crystal & symmetry & system & theory & remark & result \\
\hline
Co$_6$Ge$_6$Li & P6/mmm & (10$\bar{1}$1)-oriented surface, t$_{film}$ = 3.7 Å & HSE06 hybrid DFT & doubtful: it includes the strain energy of another functional's geometry & surface energy 1.72 J/m^2 \\
Ba2AuSb & - & (110) film, about 12 Å thick (on the ordered crystal's own axes) & sX-LDA & - & ionisation energy 3.19 eV \\
AgBiSe$_3$Sr & P2$_1$/m & substitutional hafnium on the bismuth site, 1 out of 4 & r2SCAN meta-GGA & - & energy of substitution -2.02 eV \\
CuO$_3$Sn & Pmma & - & r²SCAN+rVV10 & - & DOS within ~0.4 eV of E$_F$ 0.239 states/eV per atom; spin polarization near the Fermi level -93.15 %; maximum site-projected spin moment 0.675 Bohr magnetons \\
Sr2Cu3O5 & Cmmm & (100) surface, 7.8 Å film & r²SCAN+D3(BJ) & - & DOS within ~0.2 eV of E$_F$ 0.722 states/eV per atom \\
N$_3$Zr$_4$ & C2/m & - & HISS & - & DOS within ~0.4 eV of E$_F$ 0.308 states/eV per atom \\
CoRh$_2$Se$_6$ & C2/m & - & DFT (PBEsol) & - & E$_f$ -0.44 eV/atom \\
Al$_2$AsB$_4$N$_5$ & R3 & substitutional zinc on the aluminum site (site 2 of 2), 1 out of 8 & r2SCAN meta-GGA & - & unit cell dimension a 5.000 angstrom; length of lattice vector c 15.11 angstrom; average distance from the dopant site to its 4 nearest neighbors 2.023 angstrom; change in cell volume per atom 0.195 % \\
Au$_2$In$_3$Sn & P$\bar{4}$m2 & neutral missing indium atom (site 3 of 3), periodic cell with 24 atoms & DFT (PBEsol) & - & DOS within ~0.4 eV of E$_F$ 0.345 states/eV per atom \\
VW2Si6 & I4/mmm & Mn substituting for V, 1 in 4 & SCAN+rVV10 & doubtful: it includes the strain energy of another functional's geometry & energy of substitution 0.57 eV \\
L10 IrTa & - & - & mBEEF & - & DOS within ~0.4 eV of E$_F$ 0.726 states/eV per atom \\
ZrTi2Co2Si3 & Cmcm & - & DFT-LDA & - & computed bandgap energy 0.00 eV \\
BiCaMg & - & film with its surfaces parallel to the (100) planes, thickness: approx. 9 Å, indexing: ordered cell, substitution: Ba for outermost Ca & r2SCAN meta-GGA & - & work function Φ 3.04 eV \\
Hf$_3$Mo$_2$Pd & Cmmm & (010)-oriented surface, t$_{film}$ = 13.7 Å & HISS & doubtful: it includes the strain energy of another functional's geometry & surface energy 2.81 J/m^2 \\
AlCa$_2$Ga$_4$Zn$_3$ & P$\bar{4}$m2 & - & r2SCAN meta-GGA & doubtful & DOS within ~0.4 eV of E$_F$ 0.265 states/eV per atom \\
AgAu$_4$Sn & C2/m & (010)-oriented surface, t$_{film}$ = 13.2 Å & r2SCAN meta-GGA & - & work function Φ 4.79 eV \\
Ag$_3$In & Pmmn & (001)-oriented surface, t$_{film}$ = 10.2 Å & r2SCAN meta-GGA & - & computed bandgap energy 0.00 eV \\
Mo$_6$Nb$_5$Ti & Immm & - & DFT (PBEsol) & - & DOS within ~0.4 eV of E$_F$ 0.844 states/eV per atom \\
Cs$_4$O$_4$Rh & C2/m & (010)-oriented surface, t$_{film}$ = 6.6 Å & AM05 & - & maximum site-projected spin moment 1.480 Bohr magnetons \\
ordered Ge$_{0.125}$Si$_{0.875}$ & C2/m & substitutional phosphorus on the germanium site, 1 out of 6 & HSE06 hybrid DFT & - & computed electronic gap between occupied and empty levels 0.000 eV \\
FeSiTi & Pnma & - & MACE-MPA-0 (machine-learned potential) & - & lowest optical phonon frequency at Γ (imaginary shown as negative) 110.5 cm-1 \\
SnBi3AsS7 & Cm & - & DFT-LDA & doubtful: it includes the strain energy of another functional's geometry & mixing energy relative to SnBi$_4$S$_7$ and SnAs$_4$S$_7$ in the Cm structure 2.508 meV per atom \\
Ba$_2$Cu$_2$Se$_5$Th & C2/m & - & r2SCAN meta-GGA & - & directional harmonic mean hole mass ⟨1/m$_h$*⟩⁻¹ 0.596 m_e \\
GeSe & - & substitutional aluminum on the germanium site in a sheet, 11.1% Al doping & HISS & - & computed largest eigenvalue gap in the neighborhood of the Fermi level 2.242 eV; maximum site-projected spin moment 0.077 Bohr magnetons \\
AlAsIn$_2$N$_2$ & Imm2 & - & SevenNet-0 (machine-learned potential) & without LO-TO splitting & ω$_{max}$(Γ) 540 cm-1 \\
V3Co & Pm-3n & As substituting for Co, 1 in 8 & DFT (PBEsol) & - & energy of substitution -0.71 eV \\
RuV$_3$ & Cmcm & (001)-oriented surface, t$_{film}$ = 4.2 Å & WC & - & computed bandgap energy 0.00 eV \\
MgScIrNi & F-43m & (110) surface, 6.6 Å film & HSE06 hybrid DFT & doubtful: it includes the strain energy of another functional's geometry & surface energy 1.65 J/m^2 \\
Co$_3$Cu$_2$Ni & Pm & - & r2SCAN meta-GGA & - & K$_0$ 184 GPa \\
Co$_5$Mo & P$\bar{6}$2m & (10$\bar{1}$0)-oriented surface, t$_{film}$ = 3.8 Å & EAM (force field) & - & surface energy 2.09 J/m^2 \\
Sc2Cu2In & P4/mbm & (100) surface, 3.6 Å film & DFT-LDA & - & DOS within ~0.2 eV of E$_F$ 1.172 states/eV per atom \\
RbS$_2$Te & P1 & - & DFT (PBEsol) & - & K$_0$ 15 GPa \\